formula  space group  case  theory  remark  result
orthorhombic ThTaN3  Pnma, orthorhombic  -  r²SCAN  -  energy given off on taking up solid Cu 0.00 eV per Cu atom; mass that the first step takes up as Cu 0.0 %
tetragonal LaGa2Al2  I4/mmm, tetragonal  species: Cu  r²SCAN  -  energy given off on taking up solid Cu 0.66 eV per Cu atom; mass that the first step takes up as Cu 6.4 %
monoclinic LaTaN3  P2_1/c, monoclinic  -  r²SCAN  -  energy given off on taking up solid Cu 0.00 eV per Cu atom; mass that the first step takes up as Cu 0.0 %
tetragonal Ti3O4  I4/mmm, tetragonal  -  r²SCAN  the crystal is unstable  energy given off on taking up solid Cu 0.07 eV per Cu atom
rhombohedral La4Ni2InB6  R-3m, rhombohedral  -  r²SCAN  the crystal is unstable  energy given off on taking up solid Cu 0.30 eV per Cu atom
Nb2Ni2Si3  Cmcm  -  r²SCAN  the crystal is unstable  energy given off on taking up solid Cu 0.31 eV per Cu atom